First-principles data

zircon (ZrSiO4), F_O–F_O pair, charge +1, spin 1/2, about C2 symmetry, nucleus: O with 1 Si at 1.63 Å and 2 Zr at 2.13 to 2.26 Å, 4.35 Å from the atom with the most spin, mean of 2 alike by r2SCAN on HSE06 geometries (remark: this charge is never the stable one) => quadrupole coupling eQVzz/h of ¹⁷O -2.56 MHz, net spin on the atom (in its Voronoi cell) 0.001 electrons
hafnium(IV) oxide in Pca21, F_O–Si_Hf pair, charge 0, spin 1/2, on the O site with 3 Hf at a mean 2.10 Å, about C1 symmetry, nucleus: Si with 3 O at 1.69 to 1.72 Å, part of the defect and with the most spin by r2SCAN on HSE06 geometries (remark: this charge is never the stable one; the electron may be partly the host's own; the isotropic part lacks core polarization) => isotropic ²⁹Si hyperfine coupling a -1692 MHz, axial ²⁹Si hyperfine coupling b (A∥ = a + 2b) -57.4 MHz